Calculated properties

DFT-PBEsol run on intermetallic TaTi2Mo3 (space group P4/mmm) finished: energy of formation = -0.08 eV per atom
PET-OMat-S (machine-learned potential) run on LaYRuPd (space group F-43m) finished: energy of formation = -0.49 eV per atom
PET-OMAD-S (machine-learned potential) run on TiVCSi (space group P-3m1) finished: energy of formation = -0.77 eV per atom
PBEsol+D3(BJ) run on Mg2Sn2P3As (space group C2) finished: energy of formation = -0.25 eV per atom
DFT-HSE06 run on RhAuAg4 (space group Pmmm) finished: energy of formation = 0.08 eV per atom
DFT-r2SCAN run on BaSe2S (space group Cc) (remark: doubtful: it relaxed to a cell whose proportions differ from the given one's by over 8%) finished: energy of formation = -1.12 eV per atom
SCAN+rVV10 run on bismuth disulfide (space group P-1) finished: energy of formation = -0.27 eV per atom
DFT-HSE06 run on niobium tantalum molybdenum boride NbTa2MoB4 (space group Amm2) finished: energy of formation = -0.85 eV per atom
SOGGA run on CdZn3Se2Te2 (space group Pm) finished: energy of formation = -0.45 eV per atom
DFT-PBEsol run on MgLa2TiO6 (space group P21/c) finished: energy of formation = -3.35 eV per atom
optB88-vdW run on intermetallic Ca2Au (space group I4/mmm) finished: energy of formation = -0.59 eV per atom
DFT-r2SCAN run on intermetallic MnFe2Ni (space group R-3m) finished: energy of formation = 0.08 eV per atom
DFT-HSE06 run on InB3Sb2As2 (space group Amm2) finished: energy of formation = 0.37 eV per atom
DFT-HSE06 run on YTiIrZn (space group F-43m) finished: energy of formation = -0.46 eV per atom
MACE-MPA-0 (machine-learned potential) run on intermetallic TaCo (space group Cmcm) finished: energy of formation = -0.23 eV per atom
TM run on K3Sc3Te5Se (space group Cm) finished: energy of formation = -1.37 eV per atom
DFT (LDA) run on tantalum niobium nitride TaNbN (space group P4/nmm) finished: energy of formation = -0.96 eV per atom
PBEsol+D3 run on potassium cadmium bromide K2CdBr4 (space group C2/m) (remark: doubtful: it includes the strain energy of another functional's geometry) finished: energy of formation = -1.58 eV per atom
DFT-PBEsol run on intermetallic Nb2MoPt (space group Fm-3m) finished: energy of formation = -0.22 eV per atom
r²SCAN+SOC run on yttrium scandium indium nitride YSc3In2N6 (space group P2/m) finished: energy of formation = -1.35 eV per atom
rVV10 run on LiC2N3 (space group Cmcm) finished: energy of formation = -0.19 eV per atom
DFT-r2SCAN run on zirconium titanium silicide ZrTi2Si6 (space group C222) finished: energy of formation = -0.48 eV per atom
PET-MAD-S 1.6 (machine-learned potential) run on Ta2VCN2 (space group Cm) finished: energy of formation = -1.07 eV per atom
DFT-r2SCAN run on yttrium diboride (space group I4/mmm) finished: energy of formation = 0.29 eV per atom